{"compound": "Ba3Ga3Si", "space_group": "Imm2", "method": "G0W0@r2SCAN", "lifetime of electrons at 2 eV by G0W0 [fs]": 3.5, "inelastic mean free path of electrons at 2 eV by G0W0 [nm]": 1.3, "inelastic mean free path of electrons at 5 eV by G0W0 [nm]": 0.6, "lifetime of holes at 2 eV by G0W0 [fs]": 2.1, "inelastic mean free path of holes at 2 eV by G0W0 [nm]": 0.6}